{"formula": "CuS2O7", "sg": "P-1", "xc": "PBEsol", "remark": "doubtful", "CBM effective mass [m_e]": 2.41}
{"formula": "orthorhombic SeO2 (selenium dioxide)", "sg": "P212121", "case": "+3.6% shear, axes [100] and [001]", "xc": "SCAN", "CBM effective mass [m_e]": 1.23}
{"formula": "orthorhombic MgGa2SiAs4", "sg": "Ama2", "xc": "GW (G0W0 from r2SCAN)", "calculated energy band gap [eV]": 0.9}
{"formula": "trigonal Mg2Ti4CN", "sg": "P-3m1", "case": "-1% [0001] uniaxial strain", "xc": "PET-OMAD-S (machine-learned potential)", "strain-induced change in total energy [meV atom⁻¹]": 0.662, "uniaxial stress (tension positive) [GPa]": -1.478}
{"formula": "trigonal HgAsSb", "sg": "P3m1", "case": "biaxial ε∥ = +1%, (0001) plane", "xc": "LDA", "remark": "doubtful: it relaxed to a cell whose proportions differ from the given one's by over 8%", "strain-induced change in total energy [meV atom⁻¹]": 1.412, "average in-plane stress (tensile positive) [GPa]": 0.898}
{"formula": "monoclinic BeCdHg4Zn2Te8", "sg": "Cm", "case": "under 4 GPa", "xc": "HSE06", "calculated energy band gap [eV]": 1.0}
{"formula": "AlB2-type chromium diboride", "sg": "P6/mmm", "case": "biaxial ε∥ = -1.5%, (0001) plane", "xc": "PBEsol", "remark": "doubtful", "out-of-plane strain ε⊥ for the (0001) orientation [%]": 2.004}
{"formula": "trigonal Cd2PbSe2Te", "sg": "P3m1", "xc": "PBEsol", "remark": "doubtful", "relative permittivity εr (electronic contribution, averaged over directions)": 8.929, "zero-frequency electronic refractive index (directional average)": 2.988}